Calculated properties

Crystal	Space group	Case	Method	Remark	Result
SiH$_3$CH$_3$ on Si-precovered (16.1 nm⁻²), Si-terminated CoSi$_2$(111)	-	simulation cell of 1.12 nm² in the surface plane	rev-vdW-DF2	this method missed its lab check on clean surfaces	energy of adsorption (negative = exothermic) -0.26 eV; adsorption energy relative to that on the clean surface (positive = destabilized) 0.02 eV
cubic indium(III) phosphide	F$\bar{4}$3m, #216	hydrogen–silicon complex (H$_\text{i}$–Si$_\text{In}$), charge +1, spin 1/2, about C3v symmetry, nucleus: P with 4 In at 2.55 to 2.56 Å, 8.67 Å from the atom with the most spin, mean of 3 alike	PBEsol on HSE06 geometries	this charge is never the stable one	Voronoi spin population of the atom 0.017 electrons
amorphous In-Ga-Zn oxide (In:Ga:Zn = 2:3:1)	-	Zn atom (bonded to 4 O; 3.82 Å from the defect) at an O vacancy (charge 0; the missing O was bonded to 2 Ga and 1 Zn; nearest metals Ga at 1.6 Å, Ga at 1.7 Å, Zn at 2.7 Å, Ga at 3.4 Å and Zn at 3.5 Å)	HSE06 on r²SCAN geometries	such values missed their lab check; a learned potential made the glass	⁶⁷Zn quadrupolar coupling constant C_Q 34.8 MHz
clean (010) surface of β-Ga$_2$O$_3$	-	Cl atom (in Cl3Zr; bonded to Zr) of reacted ZrCl4 (split into Cl3Zr (on Ga and O) and Cl (on Ga)), adsorbed at a surface density of 0.73 × 10¹⁴ per cm²	HSE06 ΔSCF on r²SCAN+rVV10 geometries	not checked against measurements; the surface is metastable, as it has a lower form; other products may be lower	ΔBE(Cl 2p3/2) vs. Cl bonded to Zr in ZrCl$_4$(g) -2.36 eV
amorphous oxide of Ga and Zn in the atomic ratio 2:1	-	O atom (bonded to 2 Ga and 2 Zn; 2.94 Å from the defect) at interstitial H (charge -1; as H on metal; nearest metals Zn at 1.7 Å, Ga at 1.7 Å, Ga at 2.8 Å, Ga at 3.0 Å and Ga at 3.4 Å)	r²SCAN	such values missed their lab check; a learned potential made the glass; usually not the lowest form at this charge	¹⁷O NMR quadrupolar coupling parameter C_Q 2.44 MHz; quadrupolar asymmetry 0.39
wurtzite GaN	P63mc	Sc on Ga's site next to a vacancy of N, charge +1	r²SCAN	such values missed their lab check	initial-state N 1s BE shift vs. pristine bulk (one atom, 2.5 Å from defect center) 0.09 eV; initial-state chemical shift of the N 1s binding energy with respect to the defect-free host, averaged over 2 atoms located 2.6 Å from the center of the defect 0.03 eV; initial-state N 1s BE shift vs. pristine bulk (one atom, 2.9 Å from defect center) 0.76 eV; initial-state chemical shift of the N 1s binding energy with respect to the defect-free host, averaged over 4 atoms located 3.3 Å from the center of the defect 0.56 eV; initial-state chemical shift of the N 1s binding energy with respect to the defect-free host, averaged over 2 atoms located 3.7 Å from the center of the defect 0.52 eV
Ruddlesden-Popper Sr5Ti4O13 with 1 Sn for Ti in 2 formula units	-	stress-free, space group C2, the ideal Ruddlesden-Popper cell's axes a ≤ b, single domain at 0 K and fixed strain	LDA	the same calculation in r2SCAN+rVV10 missed its lab check; functionals disagree on whether it's polar; its symmetry isn't settled	min. principal dielectric constant (static) 42.8; median eigenvalue of the static permittivity tensor ε$_s$ 167; maximum principal static relative permittivity 171
A-type lanthanum(III) oxide	-	hafnium–fluorine complex (Hf$_\text{La}$–F$_\text{O}$), ground-state configuration in each charge state	HSE06	the supercell may bias an open shell's anisotropy; unreliable, as a carrier is only weakly bound; not checked against measurements	minimum eigenvalue of the elastic dipole tensor P(q = +1), electron chemical potential at the VBM (positive for a defect that expands the host) -4.9 eV; intermediate principal double-force moment of the defect (elastic dipole, positive = expansive), charge +1, Fermi level at the top of the valence band -0.3 eV; maximum principal elastic dipole, charge +1, E$_F$ − E$_{VBM}$ = 0 (positive for expansion) 0.9 eV
magnesia	Fm$\bar{3}$m, #225	magnesium-site cobalt, charge +1, atom: Mg with 6 O at 2.08 to 2.25 Å, 4.2 Å from the defect	r²SCAN ΔSCF	such values missed their lab check, which had only other elements; the ground state's spin is unsure; the frozen core may make Mg's shifts 10 to 20% too large	E$_B$(Mg 2p) − E$_B$(Mg 2p, perfect crystal) 0.46 eV; initial-state Mg 2p binding-energy shift with respect to the pristine crystal 0.49 eV; screening contribution to the Mg 2p binding-energy shift with respect to the pristine crystal -0.03 eV
unsupported 6-cation-layer (111) slab cleaved from ferroelectric o-Hf$_{0.5}$Zr$_{0.5}$O$_2$ (Pca21)	-	polar axis c, Hf and Zr in alternate planes, with 1 × (OH⁻ added on the positive face and H⁺ added on the negative face), doped with 1 Sr for Hf and 1 O vacancy per 45 Å² cell, dopants in the outermost cation layer at the polarization's negative face	PBEsol on r²SCAN+rVV10 geometries	not checked against measurements; includes a lasting rearrangement of the host; sensitive to the arrangement of H	doping-induced change in the vacuum level difference (positive polar surface minus negative polar surface) 0.76 eV
the reaction SiH3OC(CH3)(CHC(CH3)(O))* → acac* + SiH3* on Ir(100)	-	acac: acetylacetonate	optB88-vdW//rev-vdW-DF2	the same calculation in rev-vdW-DF2 missed its lab check; the path may rise further; it probably has a faster way to split; only an estimate, as no saddle converged; a reactant or product has no intact minimum; further bonds break past the saddle	apparent activation energy relative to the gas-phase reactant -1.94 eV
protonolysis reaction WCl$_3$I$_3$(g) + HI(g) → WCl$_2$I$_4$(g) + HCl(g)	-	-	ωB97M-V on a saddle from the learned potential OrbMol-v2	not checked against measurements; DFT didn't confirm this saddle	saddle-point electronic energy on the singlet PES relative to the reactant asymptote 82.4 kJ mol⁻¹
gaseous Pt(C9H12F6NO2)2 (C9H12F6NO2 has SMILES COCCN=C(C)CC([O-])(C(F)(F)F)C(F)(F)F)	-	from the crystal with space group P-1, 1 formula unit per primitive cell, hypothetical packing copied from the Pd analogue	r²SCAN on an unrelaxed geometry taken from a crystal	-	relative energy of S = 1, referenced to S = 0 258 kJ mol⁻¹
clean InN(10-10)	-	reaction NH2N(CH3)2(g) → NH2* + N(CH3)2* (dissociative adsorption; NH2 goes to the In atom and N(CH3)2 to the N atom) at two bonded surface atoms (bare In and bare N), 1.61 nm² cell	transition-state theory on r²SCAN+rVV10	this method missed its lab check on barriers; a carrier lies partly on the slab's underside; a higher saddle may lie on the way	log₁₀ of the rate of crossing the barrier from the gas, per free site, in s⁻¹, at p = 1 Torr and T = 550 °C -3.2; log₁₀ of the rate of crossing the barrier from the gas, per free site, in s⁻¹, at p = 1 Torr and T = 700 °C -2.6; log10 of the rate constant in s⁻¹ from the adsorbed state at 400 °C -5.6; log10 of the rate constant in s⁻¹ from the adsorbed state at 550 °C -2.2; log10 of the rate constant in s⁻¹ from the adsorbed state at 700 °C 0.2
gaseous In(OMe)3	-	name: trimethoxoindium	G0W0@ωB97X-D3(BJ)//ωB97X-D3(BJ)	not checked against measurements	binding energy of occupied level 2 counted down from the HOMO, degenerate levels counted once 10.7 eV; binding energy of occupied level 3 counted down from the HOMO, degenerate levels counted once 11.6 eV; binding energy of occupied level 4 counted down from the HOMO, degenerate levels counted once 14.4 eV; binding energy of occupied level 5 counted down from the HOMO, degenerate levels counted once 14.7 eV; binding energy of occupied level 6 counted down from the HOMO, degenerate levels counted once 15.3 eV; binding energy of occupied level 7 counted down from the HOMO, degenerate levels counted once 15.4 eV
bare Si(111), with adatoms and rest atoms (2×2)	-	surface Si atom (bonded to 3 Si, and to S of the adsorbate; 0.2 Å above the adsorbate-free surface's top heavy atom) beside reacted EtSH (split into C2H5S (on Si) and H (on Si)), coverage 0.65 per nm²	PBEsol ΔSCF on r²SCAN+rVV10 geometries	its lab check passed, but had no case like this; the real surface's full reconstruction is left out; other products may be lower	BE(Si 2p3/2) relative to E$_{vac}$ of the surface prior to adsorption (single-line experimental calibration) 104.81 eV; ΔBE(Si 2p3/2) vs. the substrate peak 0.58 eV
Si2N2O	Cmc21	Mn on Si's site, charge -1, spin 2, about C1 symmetry, nucleus: Si with 1 O at 1.64 Å and 3 N at 1.68 to 1.74 Å, 3.16 Å from the atom with the most spin	HSE06	-	Voronoi spin population of the atom 0.010 electrons; PAW-sphere s spin population of the atom 0.002 electrons; p-projected spin magnetization within the atom's PAW sphere 0.004 electrons; d-orbital spin population in the atom's PAW sphere 0.003 electrons
SiO$_2$(101) (α-cristobalite, 4.9 single silanols/nm²)	-	band of the Si-O stretch of OH bonded to Hf and Si (one mode per cell) at the reacting site after the step Hf-O-H* + ZrCl4 → Hf-O-ZrCl3* + HCl (earlier: HfCl4 binds at O-H and loses Cl as HCl, then H2O replaces the grafted group's Cl with OH, releasing HCl (three times)), lateral cell size 1.6 nm²	PBEsol	not checked against measurements; the product may have lower forms; less sure, as it couples to atoms that were held	IR band intensity per simulation cell (electric field along the surface normal) 0.7 km/mol
breaking of the Si-N bond by HF$_2$⁻(aq) in SiN_x modeled as the cluster SiF$_3$-NHSiH$_3$	-	6 additional explicit H₂O, etchant at 1 mol L⁻¹, associative reaction path	LC-ωPBE-D3(BJ)/SMD//B3LYP-D4	this method missed its lab check; rough, as its top isn't a saddle; ωB97M-V's Si-N barriers are far below those from measured etch rates	overall free-energy barrier ΔG‡ (25 °C, largest climb from the reactants or any earlier minimum) 32.9 kJ mol⁻¹; log₁₀(k$_{TST}$/s⁻¹) per bond (25 °C, [etchant] = 1 M) 7.0
SiO$_2$/Si(001) (model 2)	-	O atom (bonded to 2 Si at 1.60 to 1.63 Å with an angle of 137°; 2.6 Å from the defect's centre; 1.5 Å into the amorphous SiO2 from the interface) at interstitial H (charge +1; 0.3 Å into the Si from the interface) in a stack	r²SCAN ΔSCF on HSE06 geometries	atoms' shifts narrowly missed their lab check; one small model of the interface	O 1s binding energy shift relative to the average inside the defect-free amorphous SiO$_2$ 0.14 eV
h-BN	P63/mmc	B on N's site, net spin 1 μB at charge +1 and 0 μB at charge 0	DD-r²SCAN	-	ΔQ (+1/0) 9.45 amu^½ Å; peak atomic displacement for the +1/0 charge-state pair 0.95 Å
Si3H8 adsorbed on Si-terminated C54-TiSi2(111) precovered with 4.4 CH3CH(CH3)O per nm²	-	1.36 nm² cell	rev-vdW-DF2	the surface itself rearranges; the layer rearranges into a lower form than its reference; an adsorbed state may be short-lived; it may split as it lands; the search may have missed a lower arrangement of the layer	Bader net charge Q$_{ads}$ 0.01 e; work function change upon adsorption, ΔΦ 0.02 eV; largest harmonic frequency of the adsorbed species 2165 1/cm
a-SiC:H with 42 at.% H (modeled as Si$_{40}$C$_{44}$H$_{60}$)	-	reaction Si-CH3 + HBr → Si-Br + CH4 of one molecule with one Si-CH3 bond, 1.89 Å bond (low-product choice), Si attacked with 4 C neighbours, leaving C with 3 H and 1 Si neighbours at 104°, 109° and 122° to the bond	r²SCAN+rVV10	the glass is a bond-switching model	change in zero-point energy on forming the prereaction complex from the gas-phase molecule and the empty glass 0.04 eV; ΔZPE of reaction (free gas + empty glass → reacted glass + gas-phase by-product) 0.07 eV
GaAs(110), with one OH on each top Ga and one H on each top As	-	etch step *Ga + *OH + HCl(g) + H2O(g) → *Ga-Cl + H2O(g) + H2O(g) (HCl turning OH into H2O, with H2O as the proton's relay), 1.35 nm² cell	r²SCAN+rVV10	not checked against measurements; a better way to the gas may need less; the surface is metastable, as it has a lower form	ΔE$_{des}$ for both gaseous products 1.41 eV